Simulation summary

compound & symmetry & theory & result \\
\hline
tetragonal Ga4 Mo1 Ti1 V1 & I-4m2, tetragonal & LDA & density of states within about 0.2 eV of the Fermi level 0.653 states/eV per atom \\
orthorhombic Mg1 P2 & Cmce, orthorhombic & PBEsol & bulk modulus 67 GPa \\